Simulation summary

* corundum (aluminum(III) oxide), Cl_O–Oᵢ center, charge -1, atom: Al with 5 O at 1.79 to 2.04 Å and 1 Cl at 2.16 Å, 2.2 Å from the defect: HSE06 ΔSCF on r2SCAN geometries (remark: such values missed their lab check, which had only other elements) Al 2p core-level shift (CLS) referenced to the ideal bulk crystal -0.49 eV
* wurtzite AlN (space group P63mc), Mg on Al's site next to a vacancy of N, charge 0, atom: Al with 3 N at 1.87 to 1.89 Å, 1.9 Å from the defect: PBEsol ΔSCF on r2SCAN geometries (remark: such values missed their lab check, which had only other elements) Al 2p core-level shift (CLS) referenced to the ideal bulk crystal 0.22 eV